Calculated properties

DFT-LDA gives a sheet of MoO3 (-1% biaxial strain in its plane) a calculated energy gap of 1.65 eV.
DFT (PBEsol) predicts that PbSi5N8 [R-3m] (+4.5% biaxial strain in the (0001) plane) (remark: without LO-TO splitting) has a highest optical phonon frequency at Γ of 778 cm⁻¹.
PW91 gives a sheet of WNbS2Te2 (remark: doubtful) a workfunction of 4.84 eV.
PBE+SOC gives cubic NbV [Pm-3m, #221] a DOS near EF (about ±0.2 eV) of 1.884 states/eV per atom and a Fermi-surface average of vF of 3.870 10⁵ m/s.
MACE-MPA-0 (machine-learned potential) predicts that MgCuO2 [P-6m2] has a formation energy per atom of -1.68 eV/atom.
DFT (PBE) predicts that trigonal HfZr2O6 [P-3m1, #164] has a calculated lowest direct band-gap energy E_dir of 3.724 eV.
r2SCAN+rVV10 gives Co3Pt2 [C2/m] a net magnetization of 1.31 μB per atom.
Stillinger-Weber (force field) gives trigonal CdZnSSe [P3m1, #156] (-2.4% uniaxial strain along [0001], other dimensions held) (remark: without LO-TO splitting) a highest optical phonon frequency at Γ of 433 cm⁻¹.